Computed values

Crystal; Symmetry; Functional; Remark; Energy of mixing from Cs2NaAsBr6 and Cs2NaAsCl6 in the Fm-3m structure [meV/atom]
Cs2NaAsBr2Cl4; I4/mmm; LDA; doubtful: the cell and its end members may not have kept one structure; 5.974